Simulation summary

At the r²SCAN level, the (010) surface of Pb3ZnSTe3 in Amm2 (11.8 Å film) shows an EA of 3.6 eV.
At the PBEsol level, substitutional As on the P site in Cu1 O8 P2 Sr2 in C2/m, No. 12 (1 out of 4) (remark: not the ground state) shows a lattice parameter along the a axis of 11.56 Å, a b lattice parameter of 5.115 Å, a lattice constant c of 6.608 Å, a ⟨dNN⟩ (dopant site, 4-fold coordination) of 1.699 Å and a relative variation of the volume per atom of 2.036 %.
At the r²SCAN level, Mn substituting for Ru in Ba3Ru2NiO9 in P-3m1 (1 in 4) (remark: not the ground state) shows a DOS near EF (about ±0.4 eV) of 0.297 states/eV per atom, a spin polarization around the Fermi energy of 80.35 %, a total spin magnetic moment of the cell of 15 Bohr magnetons and a maximum local spin moment of 2.862 Bohr magnetons.
At the r²SCAN level, an Au1 Ca2 Pt1(110) slab in P2₁/m, No. 11 (slab thickness = 10.2 Å) shows a mean distance to the closest neighbouring atom of 2.864 Å, a vertical distance between the film's topmost and bottommost nuclei of 9.790 Å and a minimum interatomic distance of 2.773 Å.
At the r²SCAN level, Al1 Ga1 Ni12 Ti2 in I4/mmm, No. 139 shows a cell volume per atom of 11 Å³ per atom.
At the r²SCAN level, a neutral Hf-on-Ir antisite (site 2 of 2) in HfMnIr2 in Pmmm (32-atom cell) shows a DOS near EF (about ±0.4 eV) of 0.417 states/eV per atom, a total spin magnetic moment of the cell of 0.002 Bohr magnetons and a maximum local spin moment of 3.904 Bohr magnetons.
At the HSE06 level, a neutral W vacancy defect (site 2 of 3) in Mo1 Nb1 W6 in P4/mmm, No. 123 (supercell size: 32 atoms, reference: pure elements) (remark: doubtful: it includes the strain energy of another functional's geometry) shows an E_form of 5.5 eV.
At the PET-MAD-S 1.6 (machine-learned potential) level, Ba2 F1 N2 in C2/c, No. 15 (remark: without LO-TO splitting) shows a top zone-centre optical mode of 1316 1/cm.